| Compound | Space group | System | Method | Result |
|---|---|---|---|---|
| Cd2P3Cl | C2/c, #15 | - | HSE06 | theoretical smallest direct gap 2.37 eV; crystal density 4.27 g/cm3; energy relative to competing phases 9 meV/atom |
| K3Be4(P3O10)(PO4)2 | P2_12_12, #18 | - | r2SCAN+rVV10 | crystal density 2.41 g/cm3; energy relative to competing phases 35 meV/atom; cohesive energy (E_coh) 5.57 eV/atom |
| LiAlSe2 | Pna2_1, #33 | - | DD-r2SCANH with spin-orbit coupling | offset of the lowest direct gap above the band gap computed with DD-r²SCANH 0.00 eV |
| ScHS | P-6m2 | - | r2SCAN+D4 | cell volume per atom 12.3 Å³ per atom |
| Ca2ZnP2 | Pmmn | - | r2SCAN, with polar phonons by Feynman's polaron | electron large-polaron effective mass 0.353 m0 |
| TaPtGe | Pnma, #62 | - | r2SCAN | ΔHf -0.44 eV/atom |
| La2GeI2 | R-3m, #166 | - | vdW-DF3-opt2 | ΔHf -1.30 eV/atom |
| Rb2Te2 | P-62m, #189 | gap: HSE06, wavelength: 500, thickness: 500 | an independent-particle absorption spectrum (r2SCAN+rVV10, shifted to HSE06's gap) | theoretical offset of the absorption edge above Eg 1.95 eV; variation of the optical absorption onset with polarisation 0.50 eV; abs. coeff. (500 nm) 0.23 per μm; photovoltaic efficiency limit for an absorber thickness of 500 nm 4.4 %; index of refraction n for 500 nm light 2.38; birefringence Δn at 500 nm 1.116 |